First-principles data

- Ga2TeSe in R3m, sheet, 1 layer: LDA (remark: doubtful) electron affinity 4.00 eV
- Be5O4S in R3m, neutral O vacancy (site 3 of 4), 40-atom cell: PBEsol mean outward shift of the defect site's first shell of neighbours 0.007 Å, largest shift of a host atom 0.060 Å
- (11-20)-oriented ordered In0.6Al0.4P0.2As0.8 surface in R3m, No. 160, 6.3 Å film: SCAN calculated smallest direct gap 0.837 eV
- (110)-oriented SnPbS2 surface in P4/mmm, No. 123, 8.8 Å film: LAK (remark: doubtful: it includes the strain energy of another functional's geometry) surface energy 0.22 J/m2
- (010)-oriented monoclinic lithium zirconium oxide surface in C2/c, No. 15, 13.6 Å film: PBE mean distance to the nearest neighbour 2.002 Å, distance between the film's outermost nuclei 12.47 Å, shortest distance between two atoms 1.947 Å
- ordered CdS0.75Se0.25 in P3m1, No. 156, neutral cadmium monovacancy (VCd) (site 1 of 4), 32-atom cell, from the pure elements: r²SCAN (remark: doubtful) formation energy 4.33 eV
- LaYAl6 in P-6m2, No. 187: RPBE density of states within about 0.4 eV of the Fermi level 0.336 states/eV per atom
- ordered Na0.75Li0.25AlO2 in C2, No. 5: PBEsol hole mass (harmonic mean over directions) 2.486 m_e, shear modulus (Hill average) 39.94 GPa, Young's modulus (Hill average) 102.9 GPa, highest zone-centre vibration of the computed cell 865.1 cm⁻¹, energy of mixing from LiAlO2 and NaAlO2 in the P41212 structure 17.30 meV/atom, Poisson's ratio (Hill average) 0.289